With DFT (r2SCAN), we obtain for the Σ = 3 (111) symmetric tilt boundary about [1-10] in bcc molybdenum decorated with interstitial boron (B boundary coverage Γ = 1/(0.17 nm²), extension normal to the boundary at 0 K with the in-plane lattice clamped, bicrystal with 30 sites, least width 4.5 Å and 14 Å between adjacent boundaries, its length with clean boundaries defining zero strain) (remark: not fully relaxed) a radius of the largest void, to the nearest nucleus (at 21% strain) of 2.6 Å and a largest lateral slip between neighbouring atoms (at 21% strain) of 0.2 Å.